the reaction Mo(CO)6* + O* → Mo(CO)5* + CO2* on Mo(321); rev-vdW-DF2 (remark: this method puts whole depositions too far uphill); ΔE of reaction with adsorbates at infinite separation 0.10 eV
InGaZnO4 with an amorphous structure, O atom (neighbours Ga at 1.79 Å (which has 4 O), Zn at 1.90 Å (5 O), Zn at 2.05 Å (5 O)), defect-free quenched configuration #3, spectral broadening 1 eV, measured ZnO peak used as the energy calibration standard; r2SCAN with a full core hole (remark: not checked against measurements; a learned potential made the glass); O K-edge absorption intensity at the top of peak 1 of 4 (as a cross section) 0.92 Mb; absolute height of the 2nd of 4 peaks in the oxygen K-edge absorption spectrum 0.71 Mb; σ_abs at the 3rd of 4 O K-edge peaks 0.44 Mb; maximum cross-section of the 4th of 4 peaks in the O K-edge absorption spectrum 0.49 Mb
substitutional Ag on one Si site 6.1 Å below the Si-terminated CoSi2(111) surface; rev-vdW-DF2; height h of Ag above the top atoms of the bare surface -6.03 Å; deviation of the silver atom from the regular lattice position 0.07 Å; shortest Ag–Co distance 2.42 Å; shortest Ag–Si distance 2.71 Å; Bader net atomic charge Q(Ag) -0.16 e; max. host atom displacement 0.19 Å
AlRu (space group Pm-3m), Li_Al center; RPBE on r2SCAN geometries (remark: not checked against measurements); solution energy of Li relative to bulk Li and bulk Al 2.39 eV
(110) surface of tungsten carrying 5.3 Cl per nm² on the terrace, etch step *WCl5 + *Cl → WCl6(g) (the W is an adatom, and takes Cl from the terrace), periodic surface cell, 1.13 nm² in area; r2SCAN+rVV10; interatomic W-Cl distance in the activated complex (bond made by the reaction) 2.70 Å; W-Cl distance at the transition state, a bond that the reaction breaks, shorter of two 4.14 Å; r‡(W-Cl), longer of two cleaved bonds 4.42 Å; lower bound on the imaginary frequency of the transition state 46 cm^-1
α-cristobalite SiO2(101) with 4.9 NH2 per nm², band of the symmetric N-H stretch of weakly hydrogen-bonded NH2 bonded to Si (the higher in wavenumber of 2 such; 3 modes per cell) at the reacting site before the step N-H* + HfCl4 → N-HfCl3* + HCl, 1.6 nm² cell; DFT (PBEsol) (remark: one of several forms of this termination); mean bond length ⟨r⟩ of the stretching bonds 1.032 Å
cubic Y2O3 (space group Ia-3), nearest-neighbor N_O–H_i pair, most stable geometry for each charge state; DD-r2SCAN (remark: the pair may not be bound; not checked against measurements); lowest principal value of the force dipole tensor at defect charge q = -2, Fermi level at the top of the valence band (positive when it dilates the crystal) 5.6 eV; intermediate principal component of the defect elastic dipole in charge state -2, Fermi energy at the valence-band maximum, positive for a defect that expands the host 8.4 eV; highest principal component of the elastic dipole tensor, P_max (charge state -2, Fermi level at the valence band maximum, positive for expansion of the host) 10.5 eV
adsorbate-free anatase TiO2(101), reaction HfCl4 → HfCl3* + Cl* (dissociative adsorption), slab model with a 1.16 nm² lateral cell; transition-state theory on rev-vdW-DF2//r2SCAN+rVV10 (remark: r2SCAN+rVV10 missed its lab check on barriers; a higher saddle may lie on the way); log10 of the surface reaction rate constant in s⁻¹, starting from the adsorbed state, at 100 °C 2.4; log10 of the surface reaction rate constant in s⁻¹, starting from the adsorbed state, at 200 °C 4.8; log10 of the surface reaction rate constant in s⁻¹, starting from the adsorbed state, at 300 °C 6.3; log10 of the surface reaction rate constant in s⁻¹, starting from the adsorbed state, at 400 °C 7.4
cubic diamond (C), Ge_i diffusion, path: the lowest for long-range travel, charge 0; hybrid DFT (HSE06) (remark: a change of spin could lower the barrier; the same calculation in r2SCAN missed its lab check); migration volume ΔV_m = ∂E_m/∂P 1.1 Å^3; strain derivative of the migration barrier for biaxial strain in the (001) plane (tensile positive), minimum over orientations -376 meV/%; highest slope of migration energy vs. tensile biaxial strain in the (001) plane among hop orientations 234 meV/%; minimum strain derivative of the migration barrier over orientations, uniaxial stress along [110] (tensile strain positive) -358 meV/%; largest (most positive) strain coefficient of the migration energy among orientations, under uniaxial tension along [110] 314 meV/%
lone antimony atom on a free-standing one-layer h-BN membrane with a 21.8° pentagon/heptagon tilt grain boundary of the N-N bonded type, in its adsorbed configuration, reached from the upper face; r2SCAN+rVV10; QTAIM charge of Sb 1.13 e; Hirshfeld moment on Sb 0.80 μB; M_tot 1 μB; closest Sb–N distance 2.02 Å
gas-phase electron-impact dissociative ionization e + SbO2 → SbO⁺ + O + 2e; ωB97M-V//ωB97X-D3(BJ) (remark: not checked against measurements); thermochemical threshold at 0 K 11.15 eV
Si2Cl6 adsorption on hydroxylated hexagonal La2O3(0001), OH coverage 10.0 nm⁻², coverage 0.83 per nm², reacted: split into Si2Cl5 (on O) and Cl (on La), 1 Si-Cl bond opened; ωB97M-V//r2SCAN+rVV10 (remark: not checked against measurements; one of several forms of this termination; the surface is metastable, as it has a lower form; other products may be lower); reactive adsorption energy from the gas (negative if exothermic) -3.26 eV